Computed values

With optB88-vdW//rev-vdW-DF2, we obtain for the reaction Ru(EtCp)(dmpd)* → Ru(CH3C(CH)CHC(CH2)CH3)(EtCp)* + H* on Ru(0001) precovered with 3.8 NH per nm² (1.59 nm² cell, dmpd: 2,4-dimethylpentadienyl) (remark: the same calculation in rev-vdW-DF2 missed its lab check on clean surfaces' barriers) a reaction barrier measured from the adsorbed reactant of 0.82 eV and an E_TS(covered) − E_TS(clean), both relative to the gas phase of 0.82 eV.